DFT results

At the r²SCAN level, Cu12Zn3Ge in P4/mmm shows an elastic stiffness C11 of 186 GPa, an elastic stiffness C12 of 124 GPa, an elastic stiffness C13 of 134 GPa, an elastic stiffness C33 of 177 GPa, an elastic stiffness C44 of 83.2 GPa and an elastic stiffness C66 of 75.9 GPa.

At the r²SCAN level, YPt6Cu in P4/mmm shows an E_form of -0.57 eV atom⁻¹.

According to r²SCAN, NbV5C3 in C2/m has a Re(ε) at 633 nm of 3.0 and an absorptive part ε2 of the complex permittivity for 633 nm light of 22.

According to r²SCAN, ScZr2 in C2/m has an E_form of 0.00 eV atom⁻¹.